Calculated properties

MnSiP5 in P1 by GGA-PBEsol -> formation energy -0.35 eV atom⁻¹
RhIrSe3 in R32 by HSE -> calculated direct gap E_g^dir 1.00 eV
Ba3Sc2O6 in I4/mmm by r²SCAN -> volume 16.8 Å³ per atom
NbPtGe in Pnma by r²SCAN -> volume 16.0 Å³ per atom
BiInSi2Te6 in R3, temperature: 300 by r2SCAN+rVV10 -> c-axis lattice thermal conductivity at 300 K from the Boltzmann transport equation with r2SCAN 0.77 W/(m K)
OF2 in Imm2, (100) surface by r2SCAN+rVV10 -> ionisation energy 8.08 eV
SbTe5 in P2/m by r2SCAN, with a core hole -> site-averaged tellurium 3d5/2 XPS binding energy calculated with a core hole 572.51 eV, range of Te 3d5/2 core-level binding energies across sites 0.90 eV
(B3P4H16)(BF4) in P21/m, (100) slab by r2SCAN+rVV10 -> E_surf 0.09 J/m^2
AgBi2InS5 in C2/m by r²SCAN -> total (electronic + ionic) dielectric constant 42.6
SnWO4 (tin(II) tungstate) in Pnna, temperature: 900, bands: hse06, carriers: electrons, doping: 19 by perturbation theory (r2SCAN) -> clamped-ion permittivity ε_∞ used for AMSET transport calculations 6.4
K5InSe4 in Pmn21 by HSE -> calculated direct gap E_g^dir 2.91 eV
Ca5VO6 in C2/m by r2SCAN+U -> ρ_calc 3.68 g/cm³, energy relative to competing phases 28 meV atom⁻¹
CrSiP2ON5(100) surface in Cm by r²SCAN -> E_surf 0.72 J/m^2
InSbS4 in I-4 by r2SCAN+rVV10 -> volume 27.3 Å³ per atom
MgSnVO3F3 in Pca21 by r²SCAN (remark: the magnetic order is undecided) -> maximum on-site magnetic moment 1.48 μ_B, magnetization 0.23 T, E(lowest non-FM order) − E(FM) 0.0 meV per magnetic atom
MgGeTeO6 in P42nm, temperature: 300 by Boltzmann equation in the hybrid HSE06 -> average κ_L at 300 K (HSE06, BTE) 23.73 W/(m K), smallest eigenvalue of κ_lat (HSE06, phonon BTE, T = 300 K) 22.06 W/(m K), ratio of largest to smallest principal lattice thermal conductivity at 300 K from the phonon Boltzmann equation at the HSE06 level 1.23, HSE06-BTE average phonon linewidth normalized by frequency at 300 K 0.83 %, HSE06 BTE fraction of phonon thermal conductivity arising from intermode tunneling at 300 K 1.45 %
CoIrSb6 in Pn-3 by r²SCAN -> G-modulus 67 GPa, modulus of elasticity 164 GPa
In3O2 in R-3m by r²SCAN -> ρ_calc 6.94 g/cm³, cohesion energy 3.77 eV atom⁻¹, N(E_F) 0.18 per eV per atom
NaCaSnCl5 in P1 by r2SCAN+rVV10 -> volume 28.4 Å³ per atom
W4FeB4 in Amm2 by r²SCAN -> formation energy -0.37 eV atom⁻¹
cubic perovskite barium metatitanate(210) surface by r²SCAN -> E_surf 1.09 J/m^2
Tl2Sb2O(PO4)2 in P-1 by r²SCAN -> ρ_calc 5.25 g/cm³, energy relative to competing phases 26 meV atom⁻¹, cohesion energy 4.58 eV atom⁻¹
MgNiTiO(PO4)2 in Pnma, (100) surface by r2SCAN+U (remark: perhaps lowered by a distortion) -> E_surf 2.34 J/m^2
Mg4Hg2Si in P4/mmm by r²SCAN -> volume 20.9 Å³ per atom
Hg2SiSe4 in Pc by r2SCAN+rVV10 -> G-modulus 18 GPa, modulus of elasticity 46 GPa
HfMoC2 in R-3m by r²SCAN -> ρ_calc 10.99 g/cm³, energy relative to competing phases 110 meV atom⁻¹, cohesion energy 7.35 eV atom⁻¹, N(E_F) 0.30 per eV per atom
BaSi7P10 in P1 by r²SCAN -> net magnetization 0.00 μB per atom
Ag2SiO3 (silver metasilicate) in P212121 by r²SCAN -> formation energy -1.56 eV atom⁻¹
Cd2SiTe2Se2 in C2 by r2SCAN+rVV10 -> calculated bandgap energy 1.20 eV
Ta2V4O9 in P-1 by r2SCAN+U -> formation energy -2.66 eV atom⁻¹
Y4CON2 in R-3m by r²SCAN -> ρ_calc 5.68 g/cm³, energy relative to competing phases 41 meV atom⁻¹, cohesion energy 6.48 eV atom⁻¹, N(E_F) 0.24 per eV per atom
LaGaN2 in P3121 by r²SCAN -> volume 15.2 Å³ per atom